Computed values

## cubic La2O3 (No. 206)
DFT (r2SCAN) results
mean net atomic charge of La from Bader analysis: 2.10 e
mean net atomic charge of O from Bader analysis: -1.40 e

## Ag5AsSe6 (C2/m)
DFT (r2SCAN) results
reflectance (λ = 450 nm): 40 %
reflectance (λ = 550 nm): 33 %
reflectance (λ = 633 nm): 35 %
reflectance (λ = 650 nm): 42 %

## BaCa2O12Y6 (No. 174)
DFT (r2SCAN) results
CBM effective mass: 0.75 m₀

## CaHPO3·H2O (No. 14)
r2SCAN+rVV10 results
m_h* (9° from c): 5.1 m₀
b-axis hole effective mass: 13 m₀
effective mass of holes at 9° to the bc-plane normal: 29 m₀

## F8GeK2Na (No. 2)
DFT (r2SCAN) results
modulus of the sodium nuclear quadrupole coupling e²Qq/h: 3.71 MHz
highest nuclear quadrupole resonance frequency of sodium: 2.02 MHz
germanium electric field gradient (V_zz): 2.55 ×10²¹ V/m²
EFG asymmetry parameter η at the Ge site: 0.27
modulus of the germanium nuclear quadrupole coupling e²Qq/h: 12.1 MHz
highest nuclear quadrupole resonance frequency of germanium: 2.00 MHz

## ZrFeSi2 (Pnma)
DFT (r2SCAN) results
zirconium electric field gradient (V_zz): -6.35 ×10²¹ V/m²
EFG asymmetry parameter η at the Zr site: 0.14
modulus of the zirconium nuclear quadrupole coupling e²Qq/h: 27.0 MHz
highest nuclear quadrupole resonance frequency of zirconium: 8.07 MHz
iron electric field gradient (V_zz): 2.71 ×10²¹ V/m²
EFG asymmetry parameter η at the Fe site: 0.82

## MnO9P3 (No. 9)
r2SCAN+U shifted to the HSE06 gap results
direct absorption edge (α = 1 μm⁻¹): 3.32 eV
computed energy difference ΔE (absorption onset minus band gap): 0.09 eV
direct absorption edge (α = 10 μm⁻¹): 4.29 eV
direct optical absorption coefficient α at λ = 589 nm: 0.00 per μm
ideal solar cell efficiency for a 0.5 μm thick absorber with direct absorption only: 1.3 %

## InRh6U (No. 123)
DFT (r2SCAN) results
computed SOC-corrected band gap: 0.00 eV

## Ga3Rh4Sr2Zn (No. 115)
DFT (r2SCAN) results
volume: 18.9 Å^3/atom

## V2Co9Ni (P4/mmm)
r2SCAN + spin-orbit coupling results
m_orb(V) for M ∥ c: -0.017 μB
m_orb(Ni) for M ∥ c: 0.044 μB
orbital moment per V atom (M ∥ a): -0.017 μB
orbital moment per Ni atom (M ∥ a): 0.047 μB

## Ga4Yb (No. 139)
DFT (r2SCAN) results
enthalpy of formation: -0.42 eV per atom

## I4SnSr4 (No. 12)
hybrid DFT (HSE06) results
computed VBM–CBM gap: 0.70 eV

## TlCuNpBr6 (P-31c)
r2SCAN+U+rVV10 results
thallium electric field gradient (V_zz): -3.66 ×10²¹ V/m²
EFG asymmetry parameter η at the Tl site: 0.00
copper electric field gradient (V_zz): 0.34 ×10²¹ V/m²
EFG asymmetry parameter η at the Cu site: 0.00
modulus of the copper nuclear quadrupole coupling e²Qq/h: 1.79 MHz
highest nuclear quadrupole resonance frequency of copper: 0.895 MHz

## Nd2Re3Si5 (No. 128)
DFT (r2SCAN) results
free-carrier plasma energy without interband screening: 1.77 eV
lowest unscreened intraband plasma energy over electric-field directions: 1.18 eV
lowest plasmon excitation energy: 18.42 eV
α_s (opaque sample): 53 %
visible light transmittance of a 10 nm film: 29 %
spectral width of the hyperbolic regime: 0.00 eV

## MgScSi (No. 139)
DFT (r2SCAN) results
free-carrier plasma energy without interband screening: 3.15 eV
lowest unscreened intraband plasma energy over electric-field directions: 1.93 eV
lowest plasmon excitation energy: 14.79 eV
α_s (opaque sample): 49 %
visible light transmittance of a 10 nm film: 24 %
spectral width of the hyperbolic regime: 0.00 eV

## Sr2ZnIrO6 (I4/m)
r2SCAN shifted to the HSE06 gap results
ordinary refractive index at 589 nm: 2.95
refractive index along the c axis at 589 nm: 3.16

## CaGe4NaRh4 (No. 123)
DFT (r2SCAN) results
CIE L*: 75
color coordinate a*: 2
b* value: 5
chroma (C*_ab): 6

## Cl2F2KRb (No. 107)
DFT (r2SCAN) results
mean Bader basin volume V_Bader of Rb: 25.0 Å3
mean Bader basin volume V_Bader of K: 20.5 Å3
mean Bader basin volume V_Bader of Cl: 28.7 Å3
mean Bader basin volume V_Bader of F: 16.8 Å3

## C4H3KO4 (Pbcm)
hybrid DFT (HSE06) results
computed VBM–CBM gap: 4.72 eV

## Ag2Y3Zn4 (No. 12)
DFT (r2SCAN) results
unscreened plasma frequency: 4.45 eV
Fermi velocity v_F (rms): 4.77 ×10⁵ m/s
interconnect figure of merit ρλ: 13.0 ×10⁻¹⁶ Ω m²
minimum plasma frequency: 4.28 eV
maximum plasma frequency: 4.55 eV
ρλ along the most favorable axis: 12.1 ×10⁻¹⁶ Ω m²

## Ca3Ni2Si4 (No. 12)
DFT (r2SCAN) results
reflectance (λ = 450 nm): 39 %
reflectance (λ = 550 nm): 39 %
reflectance (λ = 633 nm): 43 %
reflectance (λ = 650 nm): 43 %

## Y5Rh4Pd (P4/mmm)
DFT (r2SCAN) results
N(E_F): 0.48 per eV per atom

## Zr4BiSbP2 (P-6m2)
DFT (r2SCAN) results
reflectance (λ = 450 nm): 45 %
reflectance (λ = 550 nm): 48 %
reflectance (λ = 633 nm): 46 %
reflectance (λ = 650 nm): 46 %

## PtRh2S4 (Fd-3m)
DFT (r2SCAN) results
platinum electric field gradient (V_zz): 0.00 ×10²¹ V/m²
rhodium electric field gradient (V_zz): -4.69 ×10²¹ V/m²
EFG asymmetry parameter η at the Rh site: 0.00
sulfur electric field gradient (V_zz): 3.66 ×10²¹ V/m²
EFG asymmetry parameter η at the S site: 0.00
modulus of the sulfur nuclear quadrupole coupling e²Qq/h: 6.14 MHz

## B27-BTi
DFT (r2SCAN) results
elastic stiffness C44: 207 GPa
elastic stiffness C55: 189 GPa
elastic stiffness C66: 234 GPa

## CrTaSe5 (P21/m)
r2SCAN+rVV10 results
DOS at the Fermi level (SOC included): 0.19 per eV per atom

## BiCoF6Li (No. 163)
r2SCAN+U shifted to the HSE06 gap results
direct absorption edge (α = 1 μm⁻¹): 5.53 eV
computed energy difference ΔE (absorption onset minus band gap): 0.51 eV
direct absorption edge (α = 10 μm⁻¹): 6.34 eV
direct optical absorption coefficient α at λ = 589 nm: 0.00 per μm
ideal solar cell efficiency for a 0.5 μm thick absorber with direct absorption only: 0.0 %

## HfPdZn4 (P6/mmm)
DFT (r2SCAN) results
bulk modulus: 130 GPa

## NaHgBr3 (P-1)
r2SCAN+rVV10 results
nearest-neighbour bond length d(Hg–Br): 2.54 angstrom
nearest-neighbour bond length d(Na–Br): 2.86 angstrom

## MoO6Pa2 (No. 139)
hybrid DFT (HSE06) results
computed minimum direct band gap: 0.74 eV
computed SOC-corrected band gap: 0.60 eV
computed minimum direct band gap with spin-orbit coupling: 0.76 eV

## Ca2Ni3Sn (No. 166)
DFT (r2SCAN) results
position of the reflectivity dip: 440 nm
reflectance at the dip: 37 %

## Ni2Se8Ta11 (No. 58)
DFT (r2SCAN) results
n(Ni 3d) per atom summed over filled states: 8.6
occupied Ni 3d band centre relative to E_F: -2.90 eV
n(Ta 5d) per atom summed over filled states: 4.1
occupied Ta 5d band centre relative to E_F: -2.67 eV
n(Se 4p) per atom summed over filled states: 4.3
occupied Se 4p band centre relative to E_F: -4.30 eV